First-principles data

monoclinic samarium oxide was studied in r2SCAN meta-GGA (remark: 4f moments left out), where its magnetization M equals 0.00 μ_B/atom.
Within r2SCAN+rVV10, trigonal Cr2 Se5 W1 (P-3) (remark: the magnetic order is undecided) is found to have a magnetization M of 0.75 μ_B/atom.
Within r2SCAN meta-GGA, Sc3ZrN (P-3m1) (remark: the magnetic order is undecided) is found to have a magnetization M of 0.00 μ_B/atom.
Within LAK, tetragonal O4 Pt1 Ru1 (I4<sub>1</sub>md) is found to have a magnetization M of 0.00 μ_B/atom.
Within r2SCAN meta-GGA, Fe14CoGe (Cmmm) is found to have a magnetization M of 2.41 μ_B/atom.
Within r2SCAN meta-GGA, orthorhombic potassium aurate (Pmna) is found to have a magnetization M of 0.00 μ_B/atom.
MnCu3AlB (Aem2) was studied in r2SCAN meta-GGA, where its magnetization M equals 0.00 μ_B/atom.
Within vdW-DF-cx, tetragonal O1 Se1 Zr1 (P4/nmm) is found to have a magnetization M of 0.00 μ_B/atom.